Calculations on BaAuSb3 (space group P21/m) with r2SCAN+rVV10 yield a hyperbolic spectral bandwidth Δ(ħω) of 0.50 eV and a ⟨ε_2^inter⟩ (800–2500 nm) of 22. Calculations on NbVNiRh (space group Pmmm) with r2SCAN yield a hyperbolic spectral bandwidth Δ(ħω) of 0.00 eV and a ⟨ε_2^inter⟩ (800–2500 nm) of 55. Calculations on Ba2Pt4GaGe3 (space group P-4m2) with r2SCAN yield a hyperbolic spectral bandwidth Δ(ħω) of 0.00 eV and a ⟨ε_2^inter⟩ (800–2500 nm) of 37. With r2SCAN, we obtain for hexagonal ThAuSi (space group P-6m2) a hyperbolic spectral bandwidth Δ(ħω) of 0.00 eV and a ⟨ε_2^inter⟩ (800–2500 nm) of 19. Calculations on CaYAgZn (space group P4mm) with r2SCAN yield a hyperbolic spectral bandwidth Δ(ħω) of 0.00 eV and a ⟨ε_2^inter⟩ (800–2500 nm) of 39. Calculations on orthorhombic BaCu4Ge2 (space group Cmmm) with r2SCAN yield a hyperbolic spectral bandwidth Δ(ħω) of 0.00 eV and a ⟨ε_2^inter⟩ (800–2500 nm) of 17. With r2SCAN, we obtain for tetragonal Y2MgZn4Al3 (space group P-4m2) a hyperbolic spectral bandwidth Δ(ħω) of 0.00 eV and a ⟨ε_2^inter⟩ (800–2500 nm) of 24. Calculations on tetragonal Nb2RuPd (space group P4/mmm) with r2SCAN yield a hyperbolic spectral bandwidth Δ(ħω) of 0.00 eV and a ⟨ε_2^inter⟩ (800–2500 nm) of 35. With r2SCAN, we obtain for Ni3Ge (space group P63/mmc) a hyperbolic spectral bandwidth Δ(ħω) of 0.00 eV and a ⟨ε_2^inter⟩ (800–2500 nm) of 41. With r2SCAN, we obtain for monoclinic La2Ag7Al3 (space group P2/m) a hyperbolic spectral bandwidth Δ(ħω) of 0.00 eV and a ⟨ε_2^inter⟩ (800–2500 nm) of 37. With r2SCAN, we obtain for MgZr2Nb (space group C2/m) a hyperbolic spectral bandwidth Δ(ħω) of 0.00 eV and a ⟨ε_2^inter⟩ (800–2500 nm) of 53. Calculations on tetragonal Mg2PdCu (space group P4/mmm) with r2SCAN yield a hyperbolic spectral bandwidth Δ(ħω) of 0.00 eV and a ⟨ε_2^inter⟩ (800–2500 nm) of 20. With r2SCAN, we obtain for tetragonal CaRhPdGa2 (space group I-4m2) a hyperbolic spectral bandwidth Δ(ħω) of 0.00 eV and a ⟨ε_2^inter⟩ (800–2500 nm) of 29. With r2SCAN, we obtain for orthorhombic CaPd2Ga5 (space group Immm) a hyperbolic spectral bandwidth Δ(ħω) of 0.00 eV and a ⟨ε_2^inter⟩ (800–2500 nm) of 43. With r2SCAN, we obtain for Nd2BiO2 (space group I4/mmm) a hyperbolic spectral bandwidth Δ(ħω) of 1.79 eV and a ⟨ε_2^inter⟩ (800–2500 nm) of 1.1. Calculations on La2CoZnIn (space group P4/mmm) with r2SCAN yield a hyperbolic spectral bandwidth Δ(ħω) of 0.00 eV and a ⟨ε_2^inter⟩ (800–2500 nm) of 43.